Computed values

Ge2O6Zr (#136) | G0W0 with spin-orbit coupling | calculated VBM–CBM gap 5.0 eV
Bi6O12Te (#148) | DD-r²SCANH with spin-orbit coupling | calculated VBM–CBM gap 3.9 eV
Hg5Ga2Se8 (I-4m2) | HSE06 | calculated VBM–CBM gap 0.9 eV
As3GeInZn (#8) | HSE06 | calculated VBM–CBM gap 0.3 eV
H4Mg3O5 (#164) | HSE06 | calculated VBM–CBM gap 5.8 eV
K2SrZn2O4 (C2/m) | r²SCAN | calculated VBM–CBM gap 2.5 eV
CeMo2NaO8 (#82) | HSE06 | calculated VBM–CBM gap 2.8 eV
Sm2Si2O7 (Fd-3m) | HSE06 (remark: 4f levels left out) | calculated VBM–CBM gap 6.5 eV
Ca26O27Zn (#225) | r²SCAN0 | calculated VBM–CBM gap 6.5 eV
lautite (AsCuS) (#62) | HSE06 | calculated VBM–CBM gap 0.6 eV
La2O7Zr2 (#36) | HSE06 | calculated VBM–CBM gap 5.4 eV
AgAl4GaS8 (#111) | HSE06 | calculated VBM–CBM gap 3.0 eV
Cd2Mg2SeTe3 (#5) | HSE06 | calculated VBM–CBM gap 2.3 eV
HgCdPI (Pmma) | HSE06 | calculated VBM–CBM gap 2.4 eV
AgAsIn2Te2 (#119) | HSE06 | calculated VBM–CBM gap 0.5 eV
Bi8Ca8RhSe32Y7 (#12) | HSEsol | calculated VBM–CBM gap 1.3 eV